Compound & Symmetry & Functional & CIE L* & a* value & CIE b* & Colour coordinate C* (CIELAB) \\
\hline
Pt$_2$ScCa & P4/mmm & r²SCAN & 83 & 1 & 15 & 15 \\
SnNi$_2$Lu$_6$ & Immm & r²SCAN & 78 & 0.00 & 4 & 4 \\
Co$_6$LaSi$_6$ & P6/mmm & r²SCAN & 70 & -3 & -4 & 5 \\
NbCrB2 & Amm2 & r²SCAN & 76 & 2 & 2 & 3 \\